[transition-state theory on r2SCAN+rVV10] BPSG (Si₂₈B₆P₄O₇₅ model, Si:B:P = 14:3:2), reaction P-O + HCl → P-Cl + H-O of one molecule with one P-O bond, for one 1.56 Å bond taken as typical, with O (linking 1 P and 1 Si at 138°) displaced from the attacked P (4-fold coordinated by O) (remark: not checked against measurements; the glass is a bond-switching model; rough, as the saddle's unstable mode wasn't resolved; no tunnelling or back reaction): log10 prefactor (s⁻¹, incl. ZPE term, 25 °C) = 11.4, log10 prefactor (s⁻¹, incl. ZPE term, 400 °C) = 11.6, log10 prefactor (s⁻¹, incl. ZPE term, 900 °C) = 11.6
[DFT-r2SCAN] additional O atom in a-Ta₃₉Al₁₄N₄₇, in one cell, at the most stable site, with nearby atoms Al 1.82, Ta 2.08, Ta 2.15, Ta 2.17 Å away (remark: a most stable site has a host atom moved to another place, and a lower one may have been missed; a learned potential made the glass): partial charge on oxygen from Bader analysis = -1.39 e, approximate partial atomic volume of oxygen = 4.0 Å³, max. host atom displacement (N moves most) = 2.61 Å
[rev-vdW-DF2] reaction Ni(CH3CH(CH2)CH3)Cl* + H* → NiCl* + CH3CH(CH3)CH3* on Al-terminated Ni2Al3(10-11) (remark: this method puts whole depositions too far uphill): reaction energy for separately adsorbed reactants and products = 0.04 eV
[DFT-HSE06] diamond-cubic germanium, S_Ge–Fᵢ pair, most favourable atomic arrangement for each defect charge (remark: it may have changed its form; a charge isn't stable at this strain): ε(+1/-1) − E_VBM at +2% (001) biaxial strain, lowest-energy orientation = 0.488 eV
[rev-vdW-DF2] bare Mo(110), band of the C-H stretch of CH bonded to two C and Co (the lower in wavenumber of 2 such; 2 modes per cell) at the reacting site after the step CoCp(CO)2 → Co(C5H5)(CO)* + CO*, 1.1 nm² cell (remark: such values missed their lab check in r2SCAN+rVV10; the product may have lower forms): harmonic band position averaged over modes with intensities as weights = 3079 cm⁻¹
[DFT-r2SCAN] amorphous In-Ga-Zn oxide (In:Ga:Zn = 1:1:2), O atom (bonded to 1 In, 1 Ga and 2 Zn; 3.22 Å from the defect) at an O vacancy holding two H (charge +2; as one H on metal and a hydroxyl; the missing O was bonded to 2 In and 2 Zn; nearest metals Zn at 1.9 Å, In at 2.2 Å, In at 2.5 Å, Zn at 2.6 Å and Ga at 3.3 Å) (remark: not checked against measurements; a learned potential made the glass; without the cell's charged background, about 0.2 eV higher per unit of positive charge; with the core hole its sign may differ): initial-state O 1s binding energy relative to the average for oxygen in the defect-free film = 0.25 eV, O 1s binding energy shift without final-state effects, relative to the same atom in the absence of the defect = 0.07 eV
[r2SCAN+rVV10] SnS-type Janus monolayer Si₂SeTe having Si–Se atoms on the top face and Si–Te atoms on the bottom face, search in a 2×2 supercell, lowest structure kept, polar-phase lattice, SG P1 (remark: not checked against measurements; only roughly relaxed, and may have returned to the polar or another known form): unsigned electrostatic potential step across it = 0.17 V, geometric thickness (between the outermost planes of atomic centers) = 2.71 Å
[r2SCAN+rVV10] clean β-Si₃N₄(0001) surface, F atom (bonded to Si of the surface; F-surface Si 1.58 Å) of reacted SF6 (split into F2S (on N) and 4 × F (on Si)), surface concentration Γ = 0.67 nm⁻² (remark: the surface is metastable, as it has a lower form; other products may be lower): vertical position with respect to the top non-H surface atom prior to adsorption = 1.0 Å
[DFT-r2SCAN] F-43m phase of AlAs with S-for-As substitution at 6.25% of the As positions (doping level 1.4×10²¹ cm⁻³), periodically repeated neutral dopants, lattice constants fixed at the undoped r2SCAN values, no SOC (remark: not checked against measurements): relative band velocity at E_F (doped/undoped, with the dopant-array band-folding correction) = 1, spectral weight retained by the unfolded band at E_F = 95 %, S character of the band at the Fermi surface = 4.8 %, pre-doping band weight on the replaced atom at E_F = 2.2 %
[r2SCAN+rVV10] bare, unpassivated (100) TiN, surface N atom (bonded to 5 Ti, and to Al of the adsorbate; 0.2 Å above the adsorbate-free surface's top heavy atom) beside intact adsorbed AlMeCl2, surface concentration Γ = 0.86 nm⁻²: minimum N–Ti bond length = 2.21 Å, length of the longest nitrogen–titanium bond = 2.25 Å, N–Al(ads) bond length = 1.89 Å
[RPBE] Mn adatom at a close-packed Ta(110) step (remark: the same calculation in r2SCAN+rVV10 missed its lab check on barriers; functionals disagree on its spin): E_d on the upper terrace (hop mechanism) = 0.313 eV, hop barrier for an adatom attached at the step's foot, moving along the step = 0.339 eV, step-descent barrier by hopping, from the upper step edge = 0.817 eV, ESB for a descending hop (descent transition state relative to terrace transition state) = 0.561 eV, E_ex for descent of the step (from the upper edge) = 0.693 eV, ES barrier for descent by exchange, E_saddle(step) − E_saddle(terrace) = 0.437 eV
[harmonic transition-state theory on rev-vdW-DF2] the reaction CH3NCH* → CH2NCH* + H* on Si-terminated IrSi(011) (axes b < a < c) precovered with 7.6 Si per nm², 1.57 nm² cell (remark: this method missed its lab check on clean surfaces' barriers; the surface itself rearranges): base-10 logarithm of the forward reaction rate constant in s⁻¹ at 200 °C = 1.5, base-10 logarithm of the forward reaction rate constant in s⁻¹ at 300 °C = 3.4, base-10 logarithm of the forward reaction rate constant in s⁻¹ at 400 °C = 4.7, base-10 logarithm of the per-site reverse rate constant in s⁻¹ at 300 °C and unit coverages = 6.5
[detailed balance with unit sticking on optB88-vdW//rev-vdW-DF2] AlH₂I adsorbed on Al-terminated D023-ZrAl₃(110) (remark: the same calculation in rev-vdW-DF2 missed its lab check on binding energies): log10 of the thermal desorption rate constant k_des in s⁻¹ at 200 °C = -5.9, log10 of the thermal desorption rate constant k_des in s⁻¹ at 300 °C = -1.9, log10 of the thermal desorption rate constant k_des in s⁻¹ at 400 °C = 0.9
[HISS] α-calcium fluoride, point defect La_Ca, total magnetization (μB): 1 for q = 0, 0 for q = -1, metastable minimum for q = 0 (remark: a lower electronic state was found; such values missed their lab check): reorganisation energy λ for q = 0, starting at the q = -1 equilibrium geometry = 1.34 eV, S_HR in charge state 0, from the geometry of charge state -1 = 34, effective mode energy in charge state 0, one-dimensional 0/-1 configuration coordinate = 32 meV, reorganisation energy λ for q = -1, starting at the q = 0 equilibrium geometry = 1.30 eV, S_HR in charge state -1, from the geometry of charge state 0 = 32, effective mode energy in charge state -1, one-dimensional 0/-1 configuration coordinate = 33 meV
[HSE06 on r2SCAN geometries] non-crystalline In-Zn oxide of metal composition In:Zn = 5:1, O atom (bonded to 3 In and 1 Zn; 2.98 Å from the defect) at an O vacancy with one H 2.8 Å away (charge -1; as H on metal; the missing O was bonded to 2 In and 1 Zn; the metals nearest to the vacant site are In at 1.8 Å, Zn at 1.9 Å, In at 2.5 Å, Zn at 2.7 Å and In at 3.6 Å) (remark: such values missed their lab check; a learned potential made the glass; it may ionize in a larger cell; metals trap two of the electrons, and in HSE06 such forms are almost never as stable as charge +1): NQCC C_Q for ¹⁷O = 3.90 MHz
[LAK on r2SCAN geometries] amorphous mixed oxide of indium, gallium and zinc in the atomic proportions 1:3:2, O atom (bonded to 2 Ga and 1 Zn; 3.91 Å from the defect) at interstitial H (charge -1; as H on metal; nearest metals Ga at 1.6 Å, Zn at 1.8 Å, Ga at 3.1 Å, In at 3.2 Å and Ga at 3.3 Å) (remark: such values missed their lab check; a learned potential made the glass; usually not the lowest form at this charge): NQCC C_Q for ¹⁷O = 5.43 MHz